Simulation summary

[PET-OMAD-S (machine-learned potential)] Y3Ta6ON11 (space group Amm2), close pair: energy of the pair relative to the two isolated defects = 0.105 eV
[r2SCAN] Mg2Ni3As (space group R-3m, #166), neutral antisite As on the Ni sublattice (As_Ni), pure-element reservoirs, 24-atom supercell: formation energy = 1.1 eV
[r2SCAN] La2CuAl3 (space group P63/mmc, #194), neutral Cu vacancy defect (Vac_Cu), 36-atom host supercell: average outward displacement of the defect's nearest neighbors = 0.086 angstrom, maximum host-atom displacement = 0.090 angstrom
[PBE0-1/3] Ga6PSb4As (space group C2, #5): mixing enthalpy with respect to C2 Ga6PAs5 and C2 Ga6PSb5 = 9.132 meV atom⁻¹
[HSE12] Na2GeHfSe4 (space group P2/m, #10), In substituting for Ge (In_Ge), 1 in every 4 substituted (remark: doubtful): M_tot per cell = 0.000 Bohr magnetons, maximum spin magnetic moment on a single atom = 0.000 Bohr magnetons
[HSE06] InAlS3, Se substituting for S (Se_S) (site 1 of 3) in a sheet, 1 in every 24 substituted: calculated largest eigenvalue gap in the neighborhood of the Fermi level = 3.091 eV, calculated HOMO-LUMO gap = 3.091 eV
[PET-OMat-S (machine-learned potential)] TaMoFe4 (space group P-3m1): elastic stiffness constant C44 = 77.34 GPa, polycrystalline Poisson's ratio ν (Hill average) = 0.270, aggregate compressional wave velocity VP = 4.938 km/s, polycrystalline shear wave velocity = 2.772 km/s, elastic Debye temperature θD = 395.0 K
[r2SCAN+D3(BJ)-ATM] La3Ag2 (space group Fmmm, #69): atomic volume = 29 Å³/atom
[r2SCAN+SOC] AuCu4 (space group I4/m, #87), (110) surface, d_slab = 16.5 Å: N(E) within ~0.2 eV of EF = 0.294 states/eV per atom
[SOGGA] BiSb2GaSe6, Zn substituting for Ga (Zn_Ga) in a sheet, 1 in every 4 substituted (remark: doubtful): work function Φ = 5.4 eV
[SG4] Hf2ZnC (space group R-3m, #166), (11-20) surface, d_slab = 9.7 Å: work function Φ = 3.2 eV
[vdW-DF] Ba4InO (space group I41/a, #88), (001) surface, d_slab = 4.5 Å: work function Φ = 0.6 eV
[r2SCAN+SOC] ordered ZnSe0.125Te0.875 (space group Cm, #8), neutral Zn vacancy defect (Vac_Zn) (site 4 of 6), pure-element reservoirs, 32-atom supercell (remark: doubtful: it includes the strain energy of another functional's geometry): formation energy = 2.3 eV
[EV93] NiTi2O5 (space group Cmcm, #63), (001) surface, d_slab = 14.8 Å: electron affinity χ = 3.3 eV
[SOGGA] Ta3Mo2Rh (space group P4/mmm, #123), Cr substituting for Mo (Cr_Mo), 1 in every 8 substituted: substitution energy E_sub = 0.4 eV
[r2SCANh] Sr2RuH6 (space group Fm-3m, #225): calculated bandgap = 3.4 eV
[BEEF-vdW] CsRbPdSe2 (space group C2/m): atomic volume = 33 Å³/atom
[r2SCAN] SnSi3 (space group P1): unit-cell parameter a = 4.038 angstrom, unit cell dimension b = 6.989 angstrom, unit-cell parameter c = 7.027 angstrom
[PBEsol] NdCoSi3 (space group I4mm, #107): unit-cell parameter a = 4.044 angstrom, unit-cell parameter c = 9.537 angstrom
[r2SCAN] ordered Mg0.5Cd0.5Se (space group R-3m, #166), (11-20) surface, d_slab = 7.9 Å: ionization potential = 5.3 eV
[PET-OMat-S (machine-learned potential)] Ti3FeRh2 (space group P4/mmm, #123): atomic volume = 14 Å³/atom
[PBEsol] Ta5B2Ge (space group Fmmm), Nb substituting for Ta (4-fold site), 1 in 20: N(E) within ~0.4 eV of EF = 0.340 states/eV per atom
[PBEsol] CsCl-type UAs, (110) surface, d_slab = 7.3 Å: average nearest-neighbor distance = 2.925 angstrom, distance between the top and bottom atomic planes of the slab = 5.113 angstrom, shortest interatomic distance d_min = 2.856 angstrom
[PBEsol] 2H-MoSe2, Hf substituting for Mo (Hf_Mo), 1 in every 8 substituted (remark: doubtful: it includes the strain energy of another functional's geometry): substitution energy E_sub = -0.7 eV